Computed values

Zn_Al near the a-Al2O3/a-In3GaZn2O8 interface, 0.3 Å from interface 1 in a-In3GaZn2O8, coordinated by 5 O; HISS (remark: one site in one model; involves a charge at which the stack's own anions bond to each other; not converged with the cell's size; the same calculation in HSE06 missed its lab check); transition level above valence band of amorphous In3GaZn2O8 (+1/-1): 1.52 eV